La$_3$ZrSb$_5$ (No. 193) / r2SCAN+rVV10 / La 5d partial density of states at the Fermi level per eV per La atom: 0.21 / La 4f partial density of states at the Fermi level per eV per La atom: 0.075 / Zr 4d partial density of states at the Fermi level per eV per Zr atom: 0.45 / Sb 5s partial density of states at the Fermi level per eV per Sb atom: 0.009 / Sb 5p partial density of states at the Fermi level per eV per Sb atom: 0.34
ordered ScSe$_{0.8}$S$_{0.2}$ (No. 87) / r²SCAN / Sc 3d partial density of states at the Fermi level per eV per Sc atom: 0.65 / Se 4p partial density of states at the Fermi level per eV per Se atom: 0.051 / S 3p partial density of states at the Fermi level per eV per S atom: 0.033
Au$_2$SnSb (No. 47) / r²SCAN / Au 5d partial density of states at the Fermi level per eV per Au atom: 0.11 / Sn 5s partial density of states at the Fermi level per eV per Sn atom: 0.060 / Sn 5p partial density of states at the Fermi level per eV per Sn atom: 0.62 / Sb 5s partial density of states at the Fermi level per eV per Sb atom: 0.043 / Sb 5p partial density of states at the Fermi level per eV per Sb atom: 0.59
Ca$_3$AgZn (No. 11) / r²SCAN / Ca 3d partial density of states at the Fermi level per eV per Ca atom: 0.57 / Ag 4d partial density of states at the Fermi level per eV per Ag atom: 0.021 / Zn 3d partial density of states at the Fermi level per eV per Zn atom: 0.006
BiScS$_2$ (No. 166) / r²SCAN / Bi 6s partial density of states at the Fermi level per eV per Bi atom: 0.020 / Bi 6p partial density of states at the Fermi level per eV per Bi atom: 0.46 / Sc 3d partial density of states at the Fermi level per eV per Sc atom: 0.024 / S 3p partial density of states at the Fermi level per eV per S atom: 0.016
CaIrZnGe (No. 160) / r²SCAN / Ca 3d partial density of states at the Fermi level per eV per Ca atom: 0.28 / Ir 5d partial density of states at the Fermi level per eV per Ir atom: 0.42 / Zn 3d partial density of states at the Fermi level per eV per Zn atom: 0.011 / Ge 4s partial density of states at the Fermi level per eV per Ge atom: 0.024 / Ge 4p partial density of states at the Fermi level per eV per Ge atom: 0.39
YIrIn$_2$ (No. 63) / r²SCAN / Y 4d partial density of states at the Fermi level per eV per Y atom: 0.69 / Ir 5d partial density of states at the Fermi level per eV per Ir atom: 0.41 / In 5s partial density of states at the Fermi level per eV per In atom: 0.043 / In 5p partial density of states at the Fermi level per eV per In atom: 0.44
Zn$_6$Ga$_8$Al (No. 162) / r²SCAN / Zn 3d partial density of states at the Fermi level per eV per Zn atom: 0.014 / Ga 4s partial density of states at the Fermi level per eV per Ga atom: 0.10 / Ga 4p partial density of states at the Fermi level per eV per Ga atom: 0.33 / Al 3p partial density of states at the Fermi level per eV per Al atom: 0.30
LaPd$_4$Ag$_2$ (No. 139) / r²SCAN / La 5d partial density of states at the Fermi level per eV per La atom: 0.56 / La 4f partial density of states at the Fermi level per eV per La atom: 0.048 / Pd 4d partial density of states at the Fermi level per eV per Pd atom: 0.24 / Ag 4d partial density of states at the Fermi level per eV per Ag atom: 0.072
AgAu7Ga3 (C2/m) / r²SCAN / Ag 4d partial density of states at the Fermi level per eV per Ag atom: 0.052 / Au 5d partial density of states at the Fermi level per eV per Au atom: 0.089 / Ga 4s partial density of states at the Fermi level per eV per Ga atom: 0.12 / Ga 4p partial density of states at the Fermi level per eV per Ga atom: 0.38
Mn$_5$NiPd$_6$ (No. 71) / r²SCAN / Mn 3d partial density of states at the Fermi level per eV per Mn atom: 0.17 / Ni 3d partial density of states at the Fermi level per eV per Ni atom: 1.40 / Pd 4d partial density of states at the Fermi level per eV per Pd atom: 0.14
Sc3MnC3 (Cmcm) / r²SCAN / Sc 3d partial density of states at the Fermi level per eV per Sc atom: 0.64 / Mn 3d partial density of states at the Fermi level per eV per Mn atom: 1.12 / C 2p partial density of states at the Fermi level per eV per C atom: 0.22
Ti$_{10}$Ga$_3$As$_3$ (No. 189) / r²SCAN / Ti 3d partial density of states at the Fermi level per eV per Ti atom: 0.79 / Ga 4s partial density of states at the Fermi level per eV per Ga atom: 0.004 / Ga 4p partial density of states at the Fermi level per eV per Ga atom: 0.077 / As 4s partial density of states at the Fermi level per eV per As atom: 0.004 / As 4p partial density of states at the Fermi level per eV per As atom: 0.049
AgCu$_2$TeS (No. 11) / r²SCAN / Ag 4d partial density of states at the Fermi level per eV per Ag atom: 0.13 / Cu 3d partial density of states at the Fermi level per eV per Cu atom: 0.34 / Te 5s partial density of states at the Fermi level per eV per Te atom: 0.011 / Te 5p partial density of states at the Fermi level per eV per Te atom: 0.94 / S 3p partial density of states at the Fermi level per eV per S atom: 0.57
Pd2In (Pnma) / r²SCAN / Pd 4d partial density of states at the Fermi level per eV per Pd atom: 0.29 / In 5s partial density of states at the Fermi level per eV per In atom: 0.093 / In 5p partial density of states at the Fermi level per eV per In atom: 0.40
Li2Y2Ge3 (Cmcm) / r²SCAN / Y 4d partial density of states at the Fermi level per eV per Y atom: 0.37 / Ge 4s partial density of states at the Fermi level per eV per Ge atom: 0.012 / Ge 4p partial density of states at the Fermi level per eV per Ge atom: 0.18
Y$_3$Ir$_8$B$_6$ (No. 69) / r²SCAN / Y 4d partial density of states at the Fermi level per eV per Y atom: 0.36 / Ir 5d partial density of states at the Fermi level per eV per Ir atom: 0.11 / B 2p partial density of states at the Fermi level per eV per B atom: 0.064
WRhPdPt (No. 99) / r²SCAN / W 5d partial density of states at the Fermi level per eV per W atom: 0.70 / Rh 4d partial density of states at the Fermi level per eV per Rh atom: 0.72 / Pd 4d partial density of states at the Fermi level per eV per Pd atom: 0.60 / Pt 5d partial density of states at the Fermi level per eV per Pt atom: 0.47
Y3Pd3In2Sn (Amm2) / r²SCAN / Y 4d partial density of states at the Fermi level per eV per Y atom: 0.73 / Pd 4d partial density of states at the Fermi level per eV per Pd atom: 0.13 / In 5s partial density of states at the Fermi level per eV per In atom: 0.027 / In 5p partial density of states at the Fermi level per eV per In atom: 0.54 / Sn 5s partial density of states at the Fermi level per eV per Sn atom: 0.022 / Sn 5p partial density of states at the Fermi level per eV per Sn atom: 0.34
Pt$_2$Bi$_3$Te (No. 4) / r2SCAN+rVV10 / Pt 5d partial density of states at the Fermi level per eV per Pt atom: 0.35 / Bi 6s partial density of states at the Fermi level per eV per Bi atom: 0.066 / Bi 6p partial density of states at the Fermi level per eV per Bi atom: 0.33 / Te 5s partial density of states at the Fermi level per eV per Te atom: 0.049 / Te 5p partial density of states at the Fermi level per eV per Te atom: 0.46
Ta$_4$Ir$_5$Zn (No. 123) / r²SCAN / Ta 5d partial density of states at the Fermi level per eV per Ta atom: 1.02 / Ir 5d partial density of states at the Fermi level per eV per Ir atom: 0.45 / Zn 3d partial density of states at the Fermi level per eV per Zn atom: 0.017
ScPt$_2$Au (No. 139) / r²SCAN / Sc 3d partial density of states at the Fermi level per eV per Sc atom: 0.37 / Pt 5d partial density of states at the Fermi level per eV per Pt atom: 0.22 / Au 5d partial density of states at the Fermi level per eV per Au atom: 0.058
TiIrAuZn (P4mm) / r²SCAN / Ti 3d partial density of states at the Fermi level per eV per Ti atom: 1.13 / Ir 5d partial density of states at the Fermi level per eV per Ir atom: 0.31 / Au 5d partial density of states at the Fermi level per eV per Au atom: 0.10 / Zn 3d partial density of states at the Fermi level per eV per Zn atom: 0.007
NbWMo$_3$ (No. 12) / r²SCAN / Nb 4d partial density of states at the Fermi level per eV per Nb atom: 0.37 / W 5d partial density of states at the Fermi level per eV per W atom: 0.32 / Mo 4d partial density of states at the Fermi level per eV per Mo atom: 0.42
TaRhPt$_2$ (No. 139) / r²SCAN / Ta 5d partial density of states at the Fermi level per eV per Ta atom: 0.29 / Rh 4d partial density of states at the Fermi level per eV per Rh atom: 0.82 / Pt 5d partial density of states at the Fermi level per eV per Pt atom: 0.41
CaPt2Zn3 (P6/mmm) / r²SCAN / Ca 3d partial density of states at the Fermi level per eV per Ca atom: 0.40 / Pt 5d partial density of states at the Fermi level per eV per Pt atom: 0.17 / Zn 3d partial density of states at the Fermi level per eV per Zn atom: 0.010
La3Au2Sb3 (P63/mmc) / r2SCAN+rVV10 / La 5d partial density of states at the Fermi level per eV per La atom: 0.13 / La 4f partial density of states at the Fermi level per eV per La atom: 0.012 / Au 5d partial density of states at the Fermi level per eV per Au atom: 0.016 / Sb 5s partial density of states at the Fermi level per eV per Sb atom: 0.003 / Sb 5p partial density of states at the Fermi level per eV per Sb atom: 0.019
Ti$_4$SnC$_2$As (No. 187) / r²SCAN / Ti 3d partial density of states at the Fermi level per eV per Ti atom: 0.49 / Sn 5s partial density of states at the Fermi level per eV per Sn atom: 0.010 / Sn 5p partial density of states at the Fermi level per eV per Sn atom: 0.078 / C 2p partial density of states at the Fermi level per eV per C atom: 0.022 / As 4s partial density of states at the Fermi level per eV per As atom: 0.002 / As 4p partial density of states at the Fermi level per eV per As atom: 0.19
NH$_4$CuCl$_3$ (No. 115) / r2SCAN+U / N 2p partial density of states at the Fermi level per eV per N atom: 0.001 / H 1s partial density of states at the Fermi level per eV per H atom: 0.00 / Cu 3d partial density of states at the Fermi level per eV per Cu atom: 0.43 / Cl 3p partial density of states at the Fermi level per eV per Cl atom: 0.22
Ba2Sr2PdAu2 (C2/m) / r²SCAN / Ba 5d partial density of states at the Fermi level per eV per Ba atom: 0.73 / Sr 4d partial density of states at the Fermi level per eV per Sr atom: 0.58 / Pd 4d partial density of states at the Fermi level per eV per Pd atom: 0.058 / Au 5d partial density of states at the Fermi level per eV per Au atom: 0.029
Zr$_2$Fe$_{15}$Al$_2$ (No. 166) / r²SCAN / Zr 4d partial density of states at the Fermi level per eV per Zr atom: 0.53 / Fe 3d partial density of states at the Fermi level per eV per Fe atom: 0.59 / Al 3p partial density of states at the Fermi level per eV per Al atom: 0.30
Ca$_2$Ni$_7$ZnAs$_3$ (No. 119) / r²SCAN / Ca 3d partial density of states at the Fermi level per eV per Ca atom: 0.17 / Ni 3d partial density of states at the Fermi level per eV per Ni atom: 0.73 / Zn 3d partial density of states at the Fermi level per eV per Zn atom: 0.008 / As 4s partial density of states at the Fermi level per eV per As atom: 0.014 / As 4p partial density of states at the Fermi level per eV per As atom: 0.37